Calculated properties

AM05 run on CuFeCoSnGe (Pmma) (remark: doubtful: it includes the strain energy of another functional's geometry) finished: mixing enthalpy with respect to Pmma CuFeCoGe2 and Pmma CuFeCoSn2 = 24.07 meV per atom